Computed values

PBEsol+DMFT run on BeNbOsGa (F-43m, No. 216) finished: calculated band gap = 0.30 eV
r2SCAN+rVV10 run on CdMg2O3 (P3m1) finished: calculated band gap = 1.48 eV
PBEsol+DMFT run on Co2GaGe (Fm-3m), +4.5% biaxial strain in the (001) plane, other dimensions held finished: calculated band gap = 0.00 eV
evGW0@PBEsol run on Ag₂B₂Se₃S (P1, No. 1) finished: calculated band gap = 2.26 eV
PBEsol+DMFT run on TiZn₅ (Cmmm, No. 65), on the lattice of HfZn5 finished: calculated band gap = 0.00 eV
PBEsol+DMFT run on LiTiPtIn (F-43m, No. 216) finished: calculated band gap = 0.92 eV
GLLB-SC run on bct Si (I4/mmm), +0.75% uniaxial strain along [001] finished: calculated band gap = 0.54 eV; vs lab value: unstrained Si (phase not stated): band gap = 1.12 eV (near room temperature)
HSE06 run on NbAu4 (I4/m), -2.4% uniaxial strain along [001], other dimensions held finished: calculated band gap = 0.00 eV
HSE03 run on CdCuZn₂ (P4/mmm, No. 123), on the lattice of AgCuZn2 finished: calculated band gap = 0.00 eV
HSE06 run on SrMgAl₄ (P6/mmm, No. 191) finished: calculated band gap = 0.00 eV
HISS run on K₂YTlI₆ (R3, No. 146) finished: calculated band gap = 4.25 eV
HSE06 run on CuAgAl2Se2Te2 (P1) finished: calculated band gap = 2.10 eV
vdW-DF2 run on Zr₃TiP₂Te₄ (Pm, No. 6) finished: calculated band gap = 0.00 eV
HSE06 run on Sc₃Ru₂Pt (Cmmm, No. 65), on the lattice of Sc3Ru2Ni finished: calculated band gap = 0.00 eV
MN12-SX run on VAsO₅ (P4/nmm, No. 129), on the lattice of VPO5 finished: calculated band gap = 3.93 eV
HSE06 run on TaAgCu₂ (P4/mmm, No. 123) finished: calculated band gap = 0.00 eV
LDA run on HgMg₃S₂Te₂ (Cm, No. 8) finished: calculated band gap = 0.17 eV
optB88-vdW run on VWP2 (Imm2) finished: calculated band gap = 0.00 eV
PBEsol run on TiNbAlC (P-3m1, No. 164) finished: calculated band gap = 0.00 eV
B3LYP run on KCoO₂ (P4/nmm, No. 129) (remark: not the ground state) finished: calculated band gap = 2.85 eV
HSEsol run on Ti2WNi (Immm) finished: calculated band gap = 0.00 eV
r2SCAN0 run on Ba3Sc4O9 (R-3) finished: calculated band gap = 6.15 eV
r2SCAN run on In2Si2O7 (P21/c) finished: calculated band gap = 3.59 eV
RS-DDH run on KRhTeSe (R3m, No. 160) finished: calculated band gap = 1.31 eV